| Crystal | Space group | Case | Theory | Surface energy γ [J m⁻²] |
|---|---|---|---|---|
| half-Heusler HfRuSb (100) | - | half a layer of Ru termination above HfSb | r2SCAN | 1.52 |
| Ba6PdCu (10-10) | P-31c, No. 163 | half a layer of Ba4Pd2 termination above Ba4Cu | r2SCAN | 0.43 |
| Cu3Sn | P63/mmc | (0001) surface, ending in Cu3Sn over Cu3Sn | r2SCAN | 1.03 |
| Gd5Ir2 (001) | C2/c, No. 15 | GdIr termination above Gd | r2SCAN | 1.19 |
| ordered Mg0.25Cd0.25Zn0.5O (102) | I-42m, No. 121 | O termination above MgCdZn2O2 | r2SCAN | 1.14 |
| NbO2 (niobium dioxide) | C2/m, No. 12 | (001) surface plane, NbO3 termination above Nb | r2SCAN | 1.31 |
| ZnH2Se2O8 (011) | P21/c, No. 14 | O (out of H2O) termination above O, Se, 2 H (out of H2O) and 2 O | r2SCAN | 0.21 |
| Nb2RuB2 | P4/mnc | (100) surface, ending in Nb over Nb and 2 B | r2SCAN | 3.19 |
| SmOs4B4 (100) | P42/n, No. 86 | half a layer of Sm termination above Os | r2SCAN | 2.48 |
| Cr2S3 (chromium(III) sulfide) | P-31c, No. 163 | (2-1-14) surface plane, 3 S termination above 4 Cr | r2SCAN | 0.80 |
| VP2O7 (10-1) | P21, No. 4 | O (out of 3 O) termination above O, P2O, 2 O (out of 3 O) and O | r2SCAN+U | 0.93 |
| Y2AgAuS4 | P-6m2 | (11-20) surface, ending in Y2AgAuS4 over Y2AgAuS4 | r2SCAN+rVV10 | 0.72 |
| α-zinc metaphosphate (010) | - | 2 O termination above Zn | r2SCAN | 0.86 |
| cubic Na3PSe4 | I-43m | (110) surface, ending in half a plane of Na over Se | r2SCAN | 0.28 |
| TiVP (210) | Pnma, No. 62 | P termination above Ti | r2SCAN | 2.15 |
| AgP15 | P-1 | (1-11) surface, ending in 3 P over 3 P and 3 P | r2SCAN+rVV10 | 0.19 |
| 1T-lithium titanium disulfide (0001) | - | half a layer of Li termination above S | r2SCAN | 0.65 |
| Ho3Ru2Ge3 | Cmcm | (010) surface, ending in 2 Ho over 2 Ge | r2SCAN | 1.07 |
| TaTe5 (010) | Cmcm, No. 63 | 2 Te termination above Te | r2SCAN+rVV10 | 0.15 |
| Heusler Pd2ZrAl (100) | Fm-3m, No. 225 | half a layer of Pd termination above ZrAl | r2SCAN | 1.84 |
| La6WO12 (11-20) | R-3, No. 148 | La termination above O | r2SCAN | 0.96 |
| Sr4Ta2O9 (10-10) | P63/m, No. 176 | 2 Sr (out of Sr2Ta2) termination above 2 O, O, O, 2 Ta (out of Sr2Ta2) and 2 O | r2SCAN | 1.01 |
| Au2Al (013) | Pnma, No. 62 | AuAl termination above Au | r2SCAN | 1.09 |
| TiCo2B4 (011) | Immm, No. 71 | half a layer of Ti termination above Co | r2SCAN | 3.76 |